Simulation summary

At the DFT-r2SCAN level, KLi$_3$GeS$_4$ (P$\bar{1}$) shows a 3p-projected electron count per K site in the occupied bands of 6.0, an occupied K 3p band centre relative to the VBM of -12.81 eV, a 4s-projected electron count per Ge site in the occupied bands of 1.2, an occupied Ge 4s band centre relative to the VBM of -9.42 eV, a 4p-projected electron count per Ge site in the occupied bands of 2.2 and a 3p-projected electron count per S site in the occupied bands of 5.0.
According to DFT-r2SCAN, Cs$_2$Zn(N$_3$)$_4$ (Pca2$_1$) has a 5p-projected electron count per Cs site in the occupied bands of 6.0, an occupied Cs 5p band centre relative to the VBM of -6.77 eV, a 3d-projected electron count per Zn site in the occupied bands of 9.9, an occupied Zn 3d band centre relative to the VBM of -4.99 eV, a 2p-projected electron count per N site in the occupied bands of 3.3 and an occupied N 2p band centre relative to the VBM of -4.17 eV.
At the DFT-r2SCAN level, CaCuZn$_{11}$ (C2/m) shows a 3d-projected electron count per Cu site in the occupied bands of 9.8, a centre of gravity of the occupied Cu 3d states with respect to the Fermi energy of -3.48 eV, a 3d-projected electron count per Zn site in the occupied bands of 10 and a centre of gravity of the occupied Zn 3d states with respect to the Fermi energy of -7.69 eV.
At the DFT-r2SCAN level, Pb$_5$Al$_3$F$_{19}$ phase V shows a 2p-projected electron count per F site in the occupied bands of 5.6 and an occupied F 2p band centre relative to the VBM of -2.78 eV.
According to DFT-r2SCAN, RbHo(SeO4)2 (P-3) has a 2p-projected electron count per O site in the occupied bands of 4.9 and an occupied O 2p band centre relative to the VBM of -1.86 eV.
According to r2SCAN+rVV10, CsEuAt$_3$ (Cmcm) has a 6p-projected electron count per At site in the occupied bands of 5.4 and an occupied At 6p band centre relative to the VBM of -3.26 eV.
At the r2SCAN+rVV10 level, CeUH$_2$Br$_4$ (P$\bar{6}$m2) shows a 5d-projected electron count per Ce site in the occupied bands of 1.8, a 4f-projected electron count per Ce site in the occupied bands of 1.2, an occupied Ce 4f band centre relative to the VBM of -0.92 eV, a 6d-projected electron count per U site in the occupied bands of 1.9, a 5f-projected electron count per U site in the occupied bands of 2.7 and an occupied U 5f band centre relative to the VBM of -0.38 eV.
According to DFT-r2SCAN, Pt$_2$Ge$_3$ (Pnma) has a 5d-projected electron count per Pt site in the occupied bands of 8.9, a centre of gravity of the occupied Pt 5d states with respect to the Fermi energy of -4.06 eV, a 4s-projected electron count per Ge site in the occupied bands of 1.5, a centre of gravity of the occupied Ge 4s states with respect to the Fermi energy of -8.63 eV, a 4p-projected electron count per Ge site in the occupied bands of 2.6 and a centre of gravity of the occupied Ge 4p states with respect to the Fermi energy of -3.80 eV.
According to DFT-r2SCAN, V$_4$AuSiC$_2$ (P$\bar{6}$m2) has a 2p-projected electron count per C site in the occupied bands of 3.3 and a centre of gravity of the occupied C 2p states with respect to the Fermi energy of -4.75 eV.
At the r2SCAN+rVV10 level, RbFeSeS (C2/m) shows a 4p-projected electron count per Rb site in the occupied bands of 6.0, an occupied Rb 4p band centre relative to the VBM of -10.88 eV, a 3d-projected electron count per Fe site in the occupied bands of 6.3, an occupied Fe 3d band centre relative to the VBM of -3.65 eV, a 4p-projected electron count per Se site in the occupied bands of 4.8 and an occupied Se 4p band centre relative to the VBM of -2.30 eV.
At the r2SCAN+rVV10 level, RbAgI2 (Cmcm) shows a 4p-projected electron count per Rb site in the occupied bands of 6.0, an occupied Rb 4p band centre relative to the VBM of -10.49 eV, a 4d-projected electron count per Ag site in the occupied bands of 9.9, an occupied Ag 4d band centre relative to the VBM of -2.93 eV, a 5p-projected electron count per I site in the occupied bands of 5.6 and an occupied I 5p band centre relative to the VBM of -1.86 eV.
At the DFT-r2SCAN level, Hf2TiNbO (P4/mmm) shows a 2p-projected electron count per O site in the occupied bands of 4.8 and a centre of gravity of the occupied O 2p states with respect to the Fermi energy of -7.74 eV.